Simulation summary

Q: What does PBEsol on r2SCAN geometries give for Ru-site Mo in amorphous Ru70Ta30 (sample mean, one value per site) (remark: the same calculation in r2SCAN missed its lab check; a learned potential made the glass; some hops differ from the host atom's; sites were chosen for an easy hop of the host's atom)?
A: The vacancy-hop activation energy relative to Ru self-diffusion (migration barrier difference minus binding energy) is -0.34 eV.

Task: estimate the RPBE on r2SCAN geometries result for Ru-site Al in amorphous Ru72B28 (sample mean, one value per site) (remark: the same calculation in r2SCAN missed its lab check; a learned potential made the glass; some hops differ from the host atom's; sites were chosen for an easy hop of the host's atom).
Answer: vacancy-hop activation energy relative to Ru self-diffusion (migration barrier difference minus binding energy) -0.48 eV

Task: estimate the PBEsol on r2SCAN geometries result for Mo on Ru's site in amorphous Ru50Zr50 (mean over sites) (remark: the same calculation in r2SCAN missed its lab check; a learned potential made the glass; some hops differ from the host atom's; sites were chosen for an easy hop of the host's atom).
Answer: vacancy-hop activation energy relative to Ru self-diffusion (migration barrier difference minus binding energy) 0.19 eV

Q: What does RPBE on r2SCAN geometries give for Ru-site Ti in amorphous Ru70Ta30 (sample mean, one value per site) (remark: the same calculation in r2SCAN missed its lab check; a learned potential made the glass; only 2 sites gave a value; sites were chosen for an easy hop of the host's atom)?
A: The vacancy-hop activation energy relative to Ru self-diffusion (migration barrier difference minus binding energy) is -0.64 eV.

Task: estimate the PBEsol on r2SCAN geometries result for Ru-site Ag in amorphous Ru70Ta30 (sample mean, one value per site) (remark: the same calculation in r2SCAN missed its lab check; a learned potential made the glass; only 2 sites gave a value; sites were chosen for an easy hop of the host's atom).
Answer: vacancy-hop activation energy relative to Ru self-diffusion (migration barrier difference minus binding energy) -0.62 eV

Q: What does PBEsol on r2SCAN geometries give for Ru-site Mo in amorphous Ru50Ta50 (sample mean, one value per site) (remark: the same calculation in r2SCAN missed its lab check; a learned potential made the glass; only 2 sites gave a value; sites were chosen for an easy hop of the host's atom)?
A: The vacancy-hop activation energy relative to Ru self-diffusion (migration barrier difference minus binding energy) is -0.20 eV.

Q: What does PBEsol on r2SCAN geometries give for Ru-site Ge in amorphous Ru50Ta50 (sample mean, one value per site) (remark: the same calculation in r2SCAN missed its lab check; a learned potential made the glass; only 1 site gave a value; sites were chosen for an easy hop of the host's atom)?
A: The vacancy-hop activation energy relative to Ru self-diffusion (migration barrier difference minus binding energy) is -0.37 eV.

Task: estimate the r²SCAN result for Ru-site Cu in amorphous Ru72B28 (sample mean, one value per site) (remark: this method missed its lab check; a learned potential made the glass; some hops differ from the host atom's; sites were chosen for an easy hop of the host's atom).
Answer: vacancy-hop activation energy relative to Ru self-diffusion (migration barrier difference minus binding energy) -0.41 eV

Q: What does r²SCAN give for Ru-site W in amorphous Ru80P20 (sample mean, one value per site) (remark: this method missed its lab check; a learned potential made the glass; sites were chosen for an easy hop of the host's atom)?
A: The vacancy-hop activation energy relative to Ru self-diffusion (migration barrier difference minus binding energy) is -0.24 eV.

Q: What does RPBE on r2SCAN geometries give for Ru-site Al in amorphous Ru50Ti50 (sample mean, one value per site) (remark: the same calculation in r2SCAN missed its lab check; a learned potential made the glass; sites were chosen for an easy hop of the host's atom)?
A: The vacancy-hop activation energy relative to Ru self-diffusion (migration barrier difference minus binding energy) is -0.10 eV.

Q: What does RPBE on r2SCAN geometries give for Ru-site Au in amorphous Ru50Ta50 (sample mean, one value per site) (remark: the same calculation in r2SCAN missed its lab check; a learned potential made the glass; only 1 site gave a value; sites were chosen for an easy hop of the host's atom)?
A: The vacancy-hop activation energy relative to Ru self-diffusion (migration barrier difference minus binding energy) is -0.55 eV.

Q: What does RPBE on r2SCAN geometries give for Ru-site Y in amorphous Ru50Ta50 (sample mean, one value per site) (remark: the same calculation in r2SCAN missed its lab check; a learned potential made the glass; some hops end in hardly any well; only 2 sites gave a value; sites were chosen for an easy hop of the host's atom)?
A: The vacancy-hop activation energy relative to Ru self-diffusion (migration barrier difference minus binding energy) is -1.53 eV.

Task: estimate the r²SCAN result for Ru-site Rh in amorphous Ru50Ta50 (sample mean, one value per site) (remark: this method missed its lab check; a learned potential made the glass; only 2 sites gave a value; sites were chosen for an easy hop of the host's atom).
Answer: vacancy-hop activation energy relative to Ru self-diffusion (migration barrier difference minus binding energy) -0.08 eV

Q: What does r²SCAN give for Ru-site Rh in amorphous Ru50Zr50 (sample mean, one value per site) (remark: this method missed its lab check; a learned potential made the glass; sites were chosen for an easy hop of the host's atom)?
A: The vacancy-hop activation energy relative to Ru self-diffusion (migration barrier difference minus binding energy) is -0.07 eV.

Task: estimate the PBEsol on r2SCAN geometries result for Al on Ru's site in amorphous Ru50Ta50 (mean over sites) (remark: the same calculation in r2SCAN missed its lab check; a learned potential made the glass; only 1 site gave a value; sites were chosen for an easy hop of the host's atom).
Answer: vacancy-hop activation energy relative to Ru self-diffusion (migration barrier difference minus binding energy) -0.22 eV

Task: estimate the RPBE on r2SCAN geometries result for Ru-site Rh in amorphous Ru70Ta30 (sample mean, one value per site) (remark: the same calculation in r2SCAN missed its lab check; a learned potential made the glass; sites were chosen for an easy hop of the host's atom).
Answer: vacancy-hop activation energy relative to Ru self-diffusion (migration barrier difference minus binding energy) -0.16 eV